Within B2GP-PLYP-D3(BJ)//ωB97X-D3(BJ), the gas-phase dissociative electron attachment e⁻ + 4-MeOC6H4NH2 → C7H7O (SMILES COc1cc[c]cc1) + NH2⁻ (parent molecule: 4-methoxyaniline) (remark: not checked against measurements) is found to have a thermochemical threshold energy at 0 K of 3.77 eV.
dissociative electron ionisation of an isolated ZnHI molecule giving neutral ZnI, H⁺ and 2 outgoing electrons was studied in B2GP-PLYP-D3(BJ)//ωB97X-D3(BJ) (remark: not checked against measurements), where its thermochemical threshold energy at 0 K equals 16.70 eV.
Within ωB97M-V//ωB97X-D3(BJ), the gas-phase DEA channel CoCl2(py) + e⁻ → CoCl2⁻ + py (py: pyridine) (remark: not checked against measurements) is found to have a thermochemical threshold energy at 0 K of -1.24 eV.
Within r2SCAN-D4//ωB97X-D3(BJ), the gas-phase DEA reaction SnH3F + e⁻ → SnH2F⁻ + H (remark: not checked against measurements) is found to have a thermochemical threshold energy at 0 K of 0.77 eV.
Within B2GP-PLYP-D3(BJ)//ωB97X-D3(BJ), the Al(NH2)2⁺ + NH2 + 2e⁻ channel in electron ionization of gas-phase Al(NH2)3 (remark: not checked against measurements) is found to have a thermochemical threshold energy at 0 K of 11.16 eV.
the gas-phase dissociative ionization e⁻ + iPrNH2 → iPr + NH2⁺ + 2 e⁻ (parent molecule: isopropylamine) was studied in B2GP-PLYP-D3(BJ)//ωB97X-D3(BJ) (remark: this method's mean absolute error is over its lab check's limit), where its thermochemical threshold energy at 0 K equals 14.57 eV.
electron-impact cracking of CH2FO gas to HCOF⁺ + H + 2e⁻ (parent molecule: fluoromethoxy radical) was studied in PBE0-D3(BJ)//ωB97X-D3(BJ) (remark: not checked against measurements), where its thermochemical threshold energy at 0 K equals 12.66 eV.
the gas-phase dissociative ionization e⁻ + FeCpCl → FeCl⁺ + Cp + 2 e⁻ was studied in r2SCAN-D4//ωB97X-D3(BJ) (remark: not checked against measurements), where its thermochemical threshold energy at 0 K equals 11.77 eV.
Within PBE0-D3(BJ)//ωB97X-D3(BJ), the gas-phase dissociative electron attachment e⁻ + Si(CH2Ph)(OMe)3 → Si(CH2Ph)(OMe)2 + OCH3⁻ (remark: not checked against measurements) is found to have a thermochemical threshold energy at 0 K of 3.55 eV.
Within B2GP-PLYP-D3(BJ)//ωB97X-D3(BJ), the gas-phase dissociative ionization e⁻ + MoCp2Br → MoCpBr + Cp⁺ + 2 e⁻ (remark: not checked against measurements) is found to have a thermochemical threshold energy at 0 K of 12.12 eV.
the gas-phase ion-pair formation e⁻ + ZnCl(OtBu) → Zn(OtBu)⁺ + Cl⁻ + e⁻ was studied in PBE0-D3(BJ)//ωB97X-D3(BJ) (remark: not checked against measurements), where its thermochemical threshold energy at 0 K equals 8.89 eV.
Within B2GP-PLYP-D3(BJ)//ωB97X-D3(BJ), the Cl⁻ + MoH2Cl⁺ (rearranged) ion-pair channel of gas-phase MoH2Cl2 under electron impact (remark: not checked against measurements) is found to have a thermochemical threshold energy at 0 K of 8.51 eV.
Within ωB97M-V//ωB97X-D3(BJ), the gas-phase DEA reaction WHCl2 + e⁻ → WHCl⁻ + Cl (remark: not checked against measurements) is found to have a thermochemical threshold energy at 0 K of 3.17 eV.
Within r2SCAN-D4//ωB97X-D3(BJ), the gas-phase ion-pair formation e⁻ + B(PH3) → B⁻ + PH3⁺ + e⁻ (remark: not checked against measurements; a ground state's spin is unsure) is found to have a thermochemical threshold energy at 0 K of 9.85 eV.
Within PBE0-D3(BJ)//ωB97X-D3(BJ), the gas-phase dissociative ionization e⁻ + GaMe(OMe)2 → GaMe(OMe)⁺ + OCH3 + 2 e⁻ (remark: not checked against measurements) is found to have a thermochemical threshold energy at 0 K of 10.23 eV.
Within ωB97M-V//ωB97X-D3(BJ), the gas-phase ion-pair formation e⁻ + ZnH(NMe2) → ZnH⁺ + NMe2⁻ + e⁻ (remark: not checked against measurements) is found to have a thermochemical threshold energy at 0 K of 10.30 eV.
the gas-phase dissociative electron attachment e⁻ + GeEtCl → GeCl⁻ + C2H5 was studied in r2SCAN-D4//ωB97X-D3(BJ) (remark: not checked against measurements), where its thermochemical threshold energy at 0 K equals 0.93 eV.
Within ωB97M-V//ωB97X-D3(BJ), the TiCl4⁺ + NH3 + 2e⁻ channel in electron ionization of gas-phase TiCl4(NH3) (remark: not checked against measurements) is found to have a thermochemical threshold energy at 0 K of 11.98 eV.
the gas-phase ion-pair formation e⁻ + GeMeBr2 → GeBr2⁻ + CH3⁺ + e⁻ was studied in CCSD(T)//ωB97X-D3(BJ) (remark: not checked against measurements), where its thermochemical threshold energy at 0 K equals 9.47 eV.
Within CCSD(T)//ωB97X-D3(BJ), the gas-phase dissociative ionization e⁻ + MgEt2 → MgEt⁺ + C2H5 + 2 e⁻ (remark: not checked against measurements) is found to have a thermochemical threshold energy at 0 K of 8.79 eV.
the gas-phase DEA reaction SiH3F + e⁻ → SiH3⁻ + F was studied in ωB97M-V//ωB97X-D3(BJ) (remark: not checked against measurements), where its thermochemical threshold energy at 0 K equals 5.00 eV.
Within PBE0-D3(BJ)//ωB97X-D3(BJ), the gas-phase dissociative ionization e⁻ + CH2(SiMe3)2 → (CH3)3SiCHSi(CH3)3⁺ (rearranged) + H + 2 e⁻ (parent molecule: bis(trimethylsilyl)methane) (remark: not checked against measurements) is found to have a thermochemical threshold energy at 0 K of 9.98 eV.
the gas-phase dissociative electron attachment e⁻ + Hf(NH2)2 → Hf(NH2) + NH2⁻ was studied in CCSD(T)//ωB97X-D3(BJ) (remark: not checked against measurements; the spin-orbit correction may lower a closed shell slightly too much), where its thermochemical threshold energy at 0 K equals 3.75 eV.
Within B2GP-PLYP-D3(BJ)//ωB97X-D3(BJ), the gas-phase ion-pair formation e⁻ + SiEtCl2 → SiEtCl⁺ + Cl⁻ + e⁻ (remark: not checked against measurements) is found to have a thermochemical threshold energy at 0 K of 8.16 eV.
the gas-phase dipolar dissociation e⁻ + GaBr → Ga⁺ + Br⁻ + e⁻ was studied in ωB97M-V//ωB97X-D3(BJ) (remark: not checked against measurements), where its thermochemical threshold energy at 0 K equals 6.76 eV.
the process e⁻ + Nb(SH)2 → Nb(SH) + SH⁻ (dissociative attachment, gas phase) was studied in B2GP-PLYP-D3(BJ)//ωB97X-D3(BJ) (remark: not checked against measurements), where its thermochemical threshold energy at 0 K equals 1.60 eV.
Within r2SCAN-D4//ωB97X-D3(BJ), the gas-phase dissociative ionization e⁻ + Ru(allyl)(CO) → Ru(allyl)⁺ + CO + 2 e⁻ (remark: not checked against measurements) is found to have a thermochemical threshold energy at 0 K of 9.07 eV.
the gas-phase electron-impact dissociative ionization GeCl3(OH) + e⁻ → OH⁺ + GeCl3 + 2e⁻ was studied in PBE0-D3(BJ)//ωB97X-D3(BJ) (remark: not checked against measurements), where its thermochemical threshold energy at 0 K equals 16.93 eV.
electron-impact cracking of HfH3Cl gas to HfH3⁺ + Cl + 2e⁻ was studied in CCSD(T)//ωB97X-D3(BJ) (remark: not checked against measurements), where its thermochemical threshold energy at 0 K equals 12.91 eV.
Within CCSD(T)//ωB97X-D3(BJ), ion-pair production in the gas phase (e + GeHF2 → GeHF⁺ + F⁻ + e) (remark: not checked against measurements) is found to have a thermochemical threshold energy at 0 K of 10.29 eV.
the gas-phase dissociative ionization e⁻ + Ta(NtBu)Br → Ta(NtBu)⁺ + Br + 2 e⁻ was studied in r2SCAN-D4//ωB97X-D3(BJ) (remark: not checked against measurements; a ground state's spin is unsure), where its thermochemical threshold energy at 0 K equals 10.83 eV.
the fragmentation of an isolated InCl3(AsH3) molecule into InCl3⁻ and AsH3 upon electron attachment was studied in ωB97M-V//ωB97X-D3(BJ) (remark: not checked against measurements), where its thermochemical threshold energy at 0 K equals -1.86 eV.